Computed values

compound  symmetry  system  theory  remark  integrated spin magnetization in the atom's Voronoi volume [electrons]
monoclinic HfO2  #14  carbon-on-oxygen substitution next to a barium-on-hafnium substitution (C(O)–Ba(Hf)), charge +1, spin 1/2, on the O site with 3 Hf at a mean 2.08 Å, about C1 symmetry, nucleus: Hf with 7 O at 2.01 to 2.25 Å, 3.15 Å from the atom with the most spin  r2SCAN on HSE06 geometries  this charge is never the stable one  0.015
4H-SiC  #186  silicon vacancy next to a vanadium-on-silicon substitution, 4H polytype, charge -2, spin 1/2, on the hexagonal site of Si and the quasi-cubic site of Si, about C1 symmetry, nucleus: V with 4 C at 1.77 to 2.08 Å, part of the defect, 4.38 Å from the atom with the most spin  DD-PBE0 on HSE06 geometries  the ground state is unsure  -0.038